DFT-r2SCAN run on tetragonal AgPbTeF [P4/nmm], external pressure of 1.5 GPa finished: volume strain εV = -2.532 %
DFT-r2SCAN run on GeSi2 [P-3m1], at 0.5 GPa finished: volume strain εV = -0.553 %